Computed values

Task: estimate the r²SCAN result for a Zn atom (neighbours O at 1.85, 1.92, 2.02 and 2.19 Å; nearest metal Zn at 2.76 Å; 2.3 Å from the defect) at an O vacancy (charge +2; the missing O was bonded to 2 In and 2 Zn; nearest metals In at 2.0 Å, Zn at 2.2 Å, Zn at 2.3 Å, Ga at 3.4 Å and Ga at 3.8 Å) in low-density a-InGaZnO₄ model with ρ = 5.24 g·cm⁻³ (remark: such values missed their lab check; a learned potential made the glass; includes a lasting rearrangement of the glass; the sign means little, as η is near 1).
Answer: quadrupole coupling C_Q of ⁶⁷Zn -31.3 MHz and field-gradient asymmetry η 0.93